Cd2STe in R3m, rhombohedral by PBEsol => volume 29.4 Å³/atom
Y4Au4SiGe3 in Cm, +2.4% biaxial strain in the (010) plane, other dimensions held by HSE06 => density of states within about 0.4 eV of the Fermi level 0.321 states/eV per atom, energy relative to the unstrained cell 15.36 meV/atom, mean in-plane stress, positive in tension 4.662 GPa